Computed values

P42/mnm RuO2(100) on Pnma YF3(010) by r²SCAN+rVV10 with HSE06 band edges (remark: this method failed a lab check: a barrier's change between two metals on one substrate) -> electron barrier 5.63 eV, hole barrier 4.68 eV